Simulation summary

compound; space group; functional; result
La4GeBiTe2; P2/m; r2SCAN+rVV10; resistivity × MFP, worst axis 35.2 ×10⁻¹⁶ Ω m²
MgNi2Ga2; P-3m1; DFT (r2SCAN); resistivity × MFP, worst axis 9.82 ×10⁻¹⁶ Ω m²
SmAgSi; P-62m; DFT (r2SCAN); resistivity × MFP, worst axis 149 ×10⁻¹⁶ Ω m²
Y5Ni2Ga; I4/mcm; DFT (r2SCAN); "resistivity × MFP, worst axis 25.4 ×10⁻¹⁶ Ω m²; degree of transport spin polarisation -10 %"
CaRhSi2; Cmcm; DFT (r2SCAN); resistivity × MFP, worst axis 28.6 ×10⁻¹⁶ Ω m²
CeRuH5; Immm; DFT (r2SCAN); "resistivity × MFP, worst axis 383 ×10⁻¹⁶ Ω m²; degree of transport spin polarisation 38 %"
Zr7Co2Au2; Imm2; DFT (r2SCAN); resistivity × MFP, worst axis 47.7 ×10⁻¹⁶ Ω m²
La3Pt2AuIn3; P-62m; DFT (r2SCAN); resistivity × MFP, worst axis 48.8 ×10⁻¹⁶ Ω m²
Lu2Au2Sn; P42/mnm; DFT (r2SCAN); resistivity × MFP, worst axis 41.0 ×10⁻¹⁶ Ω m²
Y3Co4; Immm; DFT (r2SCAN); resistivity × MFP, worst axis 208 ×10⁻¹⁶ Ω m²
Ti6MoPd; I4/mmm; DFT (r2SCAN); resistivity × MFP, worst axis 21.4 ×10⁻¹⁶ Ω m²
Y2HfPt4Ga3; P-4m2; DFT (r2SCAN); resistivity × MFP, worst axis 41.2 ×10⁻¹⁶ Ω m²
Ba3Ga8Sn3; C2/m; DFT (r2SCAN); resistivity × MFP, worst axis 29.5 ×10⁻¹⁶ Ω m²
MgNi2As; Cmcm; DFT (r2SCAN); resistivity × MFP, worst axis 18.2 ×10⁻¹⁶ Ω m²
RhPt6Cu5; Immm; DFT (r2SCAN); resistivity × MFP, worst axis 15.1 ×10⁻¹⁶ Ω m²
Mn3Pd2Pt3; Cmmm; DFT (r2SCAN); "resistivity × MFP, worst axis 15.6 ×10⁻¹⁶ Ω m²; degree of transport spin polarisation 21 %"
Pt3Ge2; Pnma; DFT (r2SCAN); resistivity × MFP, worst axis 28.4 ×10⁻¹⁶ Ω m²
Ca2Y3Pt2; C2/m; DFT (r2SCAN); resistivity × MFP, worst axis 53.6 ×10⁻¹⁶ Ω m²
MgZn3; P63/mmc; DFT (r2SCAN); resistivity × MFP, worst axis 13.7 ×10⁻¹⁶ Ω m²
Sc4RuIn; C2/c; DFT (r2SCAN); "resistivity × MFP, worst axis 27.3 ×10⁻¹⁶ Ω m²; degree of transport spin polarisation -5 %"
La8RhIrPt2; P2/m; DFT (r2SCAN); resistivity × MFP, worst axis 41.1 ×10⁻¹⁶ Ω m²
SrRh6GeAs3; P-6m2; DFT (r2SCAN); resistivity × MFP, worst axis 21.4 ×10⁻¹⁶ Ω m²
MgPt3In2; P2/m; DFT (r2SCAN); resistivity × MFP, worst axis 22.1 ×10⁻¹⁶ Ω m²
AgPd3O6; Cmmm; DFT (r2SCAN); "resistivity × MFP, worst axis 62.8 ×10⁻¹⁶ Ω m²; degree of transport spin polarisation -56 %"
ZrTi2Rh4As4; Pm; DFT (r2SCAN); resistivity × MFP, worst axis 47.8 ×10⁻¹⁶ Ω m²
Ca8CuN2; C2/m; DFT (r2SCAN); resistivity × MFP, worst axis 45.7 ×10⁻¹⁶ Ω m²
MgRh2Ga5; Immm; DFT (r2SCAN); resistivity × MFP, worst axis 19.5 ×10⁻¹⁶ Ω m²
TaNbMn2; P4/mmm; DFT (r2SCAN); resistivity × MFP, worst axis 15.3 ×10⁻¹⁶ Ω m²
TaRuPt2; P4/mmm; DFT (r2SCAN); resistivity × MFP, worst axis 14.9 ×10⁻¹⁶ Ω m²
Sc2GaSb; Cmcm; DFT (r2SCAN); resistivity × MFP, worst axis 77.8 ×10⁻¹⁶ Ω m²
Ca2MgTaO6; P21/c; DFT (r2SCAN); "resistivity × MFP, worst axis 105 ×10⁻¹⁶ Ω m²; degree of transport spin polarisation -100 %"
W2NiB2; Immm; DFT (r2SCAN); resistivity × MFP, worst axis 18.5 ×10⁻¹⁶ Ω m²